r2SCAN gives an O atom (bonded to 2 In and 1 Zn; to 3 In and 1 Zn without the defect; 3.81 Å from the defect) at interstitial H (charge +1; as a hydroxyl; nearest metals In at 2.5 Å, In at 2.6 Å, In at 2.7 Å, Zn at 2.9 Å and Ga at 3.2 Å) in low-density amorphous InGaZnO4 (4.75 g/cm³) (remark: not checked against measurements; a learned potential made the glass; without the cell's charged background, about 0.2 eV higher per unit of positive charge; with the core hole its sign may differ) an initial-state O 1s binding-energy shift (relative to its element's mean in the defect-free film) of 0.44 eV and an initial-state O 1s binding-energy shift (relative to the same atom without the defect) of 0.14 eV.